Calculated properties

A 2D sheet of CrCoS₂Br₂ was studied in HSE03, where its net magnetic moment equals 0.50 μB per atom. Within PBE, Fe₂Co₅ (space group C2/m) is found to have a net magnetic moment of 1.90 μB per atom. The (11-20) surface of iron palladium (space group R-3m) (film 9.5 angstroms in thickness) was studied in PBEsol, where its net magnetic moment equals 1.64 μB per atom. Within optB88-vdW, Fe₄Co₂NiPd (space group Pmma) is found to have a net magnetic moment of 1.79 μB per atom.